| crystal | method | remark | log10 of an upper bound on the rate constant in s⁻¹ at 300 °C, in 100 Pa of N2 |
|---|---|---|---|
| the gas-phase reaction SiBrI3 → SiI3 + Br | a collision-limit estimate on CCSD(T)//PBE0-D3(BJ) with Lindemann falloff | not checked against measurements | -15.2 |